r²SCAN ΔSCF predicts that an O atom (of a hydroxyl; neighbours Zn at 1.96 Å (which has 4 O), Zn at 1.97 Å (4 O), In at 2.46 Å (5 O); H at 0.973 Å; 0.97 Å from the defect) at interstitial H (charge -1; as a hydroxyl; nearest metals Zn at 2.3 Å, Zn at 2.4 Å, Zn at 2.7 Å, In at 2.7 Å and In at 3.0 Å) in amorphous InZnO_x (In/Zn = 2/1) (remark: a learned potential made the glass; it may ionize in a larger cell; metals trap two of the electrons, and in HSE06 such forms are almost never as stable as charge +1; without the cell's charged background, about 0.2 eV higher per unit of positive charge) has a core-level O 1s binding-energy shift (relative to its element's mean in the defect-free film) of 1.83 eV. rev-vdW-DF2 gives Si$_{2}$H$_{6}$ adsorbed on Mo(321) already carrying 3.6 N(CH$_{3}$)$_{2}$ adsorbates per square nanometre (1.11 nm² cell) (remark: an adsorbed state may be short-lived; only a state on top of the layer, and a chemisorbed one may have been missed; it may split as it lands) a net Bader charge on the adsorbate of 0.00 e, a work function change on adsorption of 0.08 eV and a highest harmonic wavenumber of the adsorbate of 2163 cm-1. r²SCAN+rVV10 gives a Si atom (in C6H16NSi; bonded to 2 H and N, and to O of the surface) of reacted SiH3(NiPr2) (split into C6H16NSi (on O) and H (on Zn)) on hydroxyl-terminated wurtzite ZnO(0001) with bridging OH at a surface density of 5.6 nm⁻² (coverage 0.92 per nm²) (remark: the slab has an unscreened polarization field; other products may be lower) a shortest bond length Si-H of 1.49 Å, a longest bond length Si-H of 1.55 Å, a bond length Si-N of 1.73 Å, a bond length Si-O (to the surface) of 1.60 Å and a height above the adsorbate-free surface's top heavy atom of 1.4 Å. PBEsol at r²SCAN's lattice gives a Hf vacancy defect next to Si on the Hf site (Vac$_{\mathrm{Hf}}$–Si$_{\mathrm{Hf}}$) in zircon-type hafnium(IV) silicate (charge -4, C2 symmetry, local vibrational mode: the 2nd highest of 3 found about its light atoms, in a phonon gap) (remark: its lab check passed, but had no case like this) a harmonic wavenumber of 739 cm-1. dielectric-dependent r²SCAN hybrid on r²SCAN geometries gives substitutional Cr on the Si site at the C core of the Lomer edge dislocation in carborundum [F-43m] (Burgers vector 1/2⟨110⟩, line along ⟨110⟩, glide plane (001), core structure: 5/7 ring, one defect per 12.3 Å of line) (remark: the same calculation in r2SCAN missed its lab check in Si; the crystal between the cell's cores is strongly sheared) a binding energy to the dislocation (positive if they attract, charge 0) of 0.73 eV. r²SCAN+rVV10//rev-vdW-DF2 gives the elementary step (CH$_{3}$)$_{3}$CNH$_{2}$* → CH$_{3}$C(CH$_{2}$)(CH$_{3}$)NH$_{2}$* + H* on C$_{2}$H$_{5}$-covered Ru(0001) with 4.9 preadsorbed C$_{2}$H$_{5}$ per nm² (1.02 nm² cell) (remark: the same calculation in rev-vdW-DF2 missed its lab check on clean surfaces' barriers; the layer rearranges into a higher form than its reference, and a lower one may exist; the layer has a lower arrangement that the search missed; the search may have missed a lower arrangement of the layer) an activation barrier from the adsorbed reactant of 0.75 eV. RPBE//rev-vdW-DF2 predicts that the reaction Ir(C2H4)2(acac)* → Ir(C2H4)(acac)* + C2H4* on Ir(111) precovered with 7.4 O per nm² (1.61 nm² cell, acac: acetylacetonate) (remark: the reactant is unbound in this method, so this means little) has an activation barrier from the adsorbed reactant of 0.76 eV. r²SCAN-D4//ωB97X-D3(BJ) gives gaseous MnCp(CO)(NCMe) (name: (acetonitrile)(carbonyl)(cyclopentadienyl)manganese) (remark: a ground state's spin is unsure) an electronic energy of the quintet relative to the triplet of 0.77 eV. r²SCAN gives a Hf vacancy defect next to Ta at the Hf position (Vac$_{\mathrm{Hf}}$–Ta$_{\mathrm{Hf}}$) in hafnium zirconate [Pc] (polar orthorhombic phase, Hf and Zr in alternate (001) planes, charge -3) a Bader charge of O (one atom 1.3 Å from the defect's centre) of -1.24 e, a Bader charge of O (one atom 1.4 Å from the defect's centre) of -1.25 e, a Bader charge of O (one atom 2.5 Å from the defect's centre) of -1.24 e, a Bader charge of O (one atom 2.7 Å from the defect's centre) of -1.32 e, a Bader charge of O (one atom 2.9 Å from the defect's centre) of -1.33 e and a Bader charge of Zr (one atom 2.9 Å from the defect's centre) of 2.66 e. HSE06 on r²SCAN geometries predicts that an In atom (bonded to 6 O; to 7 O without the defect; 2.32 Å from the defect) at an O vacancy (charge 0; the missing O was bonded to 3 In and 1 Ga; nearest metals In at 1.7 Å, Ga at 2.1 Å, In at 2.3 Å, In at 2.4 Å and Ga at 3.0 Å) in amorphous InGaO_x (In/Ga = 1/2) (remark: such values missed their lab check, which had only other elements; a learned potential made the glass) has a quadrupole coupling C_Q of ¹¹⁵In of 128 MHz. B3LYP-D4/C-PCM gives the reaction in which H$_{2}$O$_{2}$ oxidizes the Si-Si bond of the silicon model cluster Si(SiH$_{3}$)F$_{2}$-SiH$_{3}$ in water (no further explicit waters, etchant at 1 mol/L, one-step oxidation) (remark: this method missed its lab check; a closed shell was kept, though an open one is lower) a Gibbs energy rise at 25 °C (between the two points that set ωB97M-V's barrier) of 111.9 kJ/mol. r²SCAN+rVV10 predicts that polar o-phase Hf$_{0.5}$Zr$_{0.5}$O$_{2}$ (Pca21, No. 29) with S at an anion-site fraction of 6.25% (stress-free, one quasi-random Hf16Zr16O60S4 cell, uniform polarization reversal with oxygen crossing the cation planes, through Pbcm) (remark: not checked against measurements) has a switching barrier of 67.3 meV per formula unit, an energy of the reversed state relative to the start, with the dopants left in place of 2.1 meV per formula unit and a spontaneous polarization (half the charge switched along c) of 53.3 μC/cm². rev-vdW-DF2 gives the band of the rock of CH3 bonded to N (mixed with the antisymmetric deformation of CH3 bonded to N; Si-N stretch of N bonded to two C and Si; the highest in wavenumber of 4 such; one mode per cell) at the reacting site after the step O-H* + SiMe2(NMe2)2 → O-SiMe(NMe2)2* + CH4 on (101)-oriented alpha-cristobalite SiO$_{2}$ with 4.9 Q3 Si-OH surface sites per nm² (1.6 nm² cell) (remark: not checked against measurements; the product may have lower forms) an infrared intensity (per cell, field normal to the surface) of 16 km/mol. LC-ωPBE-D3(BJ)/SMD//B3LYP-D4 gives the aqueous cleavage of the Ge-H bond of GeH2(GeH3)-H (a cluster model of germanium) by HF with H3O⁺ (3 further explicit waters, etchant at 1 mol/L, its parts already together, direct path with no adduct) (remark: this method missed its lab check; ωB97M-V's barriers for Ge and SiGe are far above those from measured etch rates) a Gibbs energy barrier at 25 °C (largest rise from the reactants or any minimum reached first) of 137.9 kJ/mol and a log10 of the Eyring rate per bond in s⁻¹ (25 °C, 1 mol/L of preassociated etchant) of -11.4. r²SCAN+rVV10 predicts that EtSH adsorbed on hydroxylated MgO(111), with 13.1 bridging OH per nm² (coverage 1.09 per nm², intact) has a deformation energy of the surface of 0.08 eV, a deformation energy of the adsorbate of 0.01 eV, an interaction energy of the deformed adsorbate and surface of -0.54 eV and a nonlocal dispersion term of the adsorption energy of -0.23 eV. r²SCAN+rVV10 predicts that the etch step *Zr + *OH + HF(g) + HF(g) → *Zr-F + HF(g) + H2O(g) (HF turning OH into H2O, with a second HF as the proton's relay) on monoclinic ZrO$_{2}$(001) carrying 7.5 bridging OH groups per nm² (1.07 nm² cell) has a length of the new Zr-F bond in the product of 1.98 Å. r²SCAN predicts that an O atom (bonded to 1 In, 1 Ga and 2 Zn; 2.96 Å from the defect) at interstitial H (charge -1; as H on metal; nearest metals In at 1.8 Å, Ga at 2.2 Å, Zn at 2.6 Å, Zn at 2.7 Å and Ga at 2.9 Å) in amorphous oxide with a metal composition of In:Ga:Zn = 5:1:6 (remark: such values missed their lab check; a learned potential made the glass; usually not the lowest form at this charge) has a quadrupole coupling C_Q of ¹⁷O of 2.01 MHz and a field-gradient asymmetry η of 0.71. LAK on r²SCAN geometries gives an O atom (bonded to 1 Ga and 3 Zn; 3.34 Å from the defect) at an O vacancy holding one H (charge -1; as H on metal; the missing O was bonded to 2 Ga and 1 Zn; nearest metals Zn at 1.7 Å, Ga at 1.9 Å, Zn at 2.5 Å, Zn at 3.0 Å and Ga at 3.1 Å) in amorphous Ga-Zn oxide (Ga:Zn = 1:1) (remark: such values missed their lab check; a learned potential made the glass; metals trap two of the electrons; includes a lasting rearrangement of the glass; the sign means little, as η is near 1) a quadrupole coupling C_Q of ¹⁷O of 0.77 MHz. binary-encounter-Bethe (BEB) theory on Hartree-Fock orbitals with an ωB97M-V threshold predicts that gaseous TiCl2(NEt2) (name: dichloro(diethylamido)titanium) (remark: not checked against measurements) has a total electron-impact ionization cross section at 8 eV of 0.0132 Å² and a total electron-impact ionization cross section at 10 eV of 0.180 Å². ωB97M-V//ωB97X-D3(BJ) gives the gas-phase dissociative ionization e⁻ + La(vinyl)3 → La(vinyl)2 + C2H3⁺ + 2 e⁻ (remark: not checked against measurements) a thermochemical threshold energy at 0 K of 11.91 eV. r²SCAN gives an O atom (bonded to 2 In and 2 Zn; 3.35 Å from the defect) at an O vacancy (charge 0; the missing O was bonded to 2 In and 2 Zn; nearest metals Zn at 2.1 Å, Zn at 2.2 Å, In at 2.3 Å, In at 2.6 Å and Zn at 3.3 Å) in amorphous InZnO_x (In/Zn = 1/2) (remark: such values missed their lab check; a learned potential made the glass) a quadrupole coupling C_Q of ¹⁷O of 2.86 MHz and a field-gradient asymmetry η of 0.86. r²SCAN gives a Ga atom (bonded to 5 O; 2.59 Å from the defect) at interstitial H (charge -1; as a hydroxyl; nearest metals Ga at 2.4 Å, Ga at 2.5 Å, Ga at 2.6 Å, Ga at 3.0 Å and In at 3.1 Å) in amorphous oxide with a metal composition of In:Ga:Zn = 1:4:1 (remark: not checked against measurements; a learned potential made the glass; metals trap two of the electrons, and in HSE06 such forms are almost never as stable as charge +1; without the cell's charged background, about 0.2 eV higher per unit of positive charge; with the core hole its sign may differ) an initial-state Ga 1s binding-energy shift (relative to its element's mean in the defect-free film) of -0.06 eV and an initial-state Ga 1s binding-energy shift (relative to the same atom without the defect) of 0.34 eV. HSE06 on r²SCAN geometries predicts that cubic SrTiO3 (Pm-3m) with Nb on 6.25% of the Ti sites (1.0×10²¹ cm⁻³) (periodic array of neutral dopants, at the undoped r2SCAN lattice, no spin-orbit coupling) (remark: not checked against measurements; forms that distort the whole host were lower) has a mean energy of the Nb d level in the conduction band (above the valence band edge) of 6.04 eV, a bottom of the Nb d level in the conduction band (above the valence band edge) of 6.04 eV, a top of the Nb d level in the conduction band (above the valence band edge) of 6.04 eV, a filling of the Nb d level in the conduction band of 0.0 % and a share on Nb of the Nb d level in the conduction band of 34 %. PBEsol ΔSCF on r²SCAN+rVV10 geometries gives a surface Cu atom (bonded to 9 Cu, and to Zr of the adsorbate; 0.1 Å above the adsorbate-free surface's top heavy atom) beside intact adsorbed Zr(NEtMe)4 on bare Cu(111) (coverage 0.67 per nm²) (remark: its lab check passed, but had no case like this) a core-level Cu 2p3/2 binding energy (from the Fermi level, calibrated to one measured line) of 932.61 eV and a core-level Cu 2p3/2 binding-energy shift (relative to the substrate's own line) of -0.20 eV.